DFT results

compound	space group	system	method	remark	mean electron effective mass [electron masses]	expt.
MgZn4Se2Te3	R3m	-	rMS-RPBEl	-	0.13	-
Ga4AlB3P8	Pmm2	-	r2SCAN	-	0.36	-
LiZrIrSi	F-43m, cubic	-	HSE06	-	0.44	-
C16H10ZnN4O2	P-1, triclinic	at 1 GPa	PBEsol+D3(BJ)	doubtful	6.71	-
K2MnCl4Br2	I4/mmm, tetragonal	-	PBEsol	-	0.65	-
CdF2	Pnma, orthorhombic	-	BEEF-vdW	-	0.36	CdF2 (Fm-3m): electron mass = 0.4 m_e
Li2Ge2Se3	C2/m	-	PBEsol	-	0.35	-
Ba3Mo2O9	R-3m	-	vdW-DF-cx	-	1.00	-
SrSiCl6	Fm-3m, cubic	with the lattice vectors of BaSiCl6	TASK	-	0.68	-
thiourea (CH4N2S) phase VI	Pnma	-	rVV10	-	1.86	-
COTe	R3m, rhombohedral	at 0.5 GPa	HISS	-	0.93	-
AsS	C2/c	at 3 GPa	LDA	doubtful	0.68	-